DFT results

rev-vdW-DF2 gives TiCpCl adsorbed on N/Ti-terminated TiN(100) a Ti-Cl bond length within the adsorbate of 2.33 Å.